{"compound": "hexagonal Ti-Cu-Zn compound TiCuZn", "space_group": "P6_3/mmc", "method": "PBEsol", "E_f [eV/atom]": -0.16}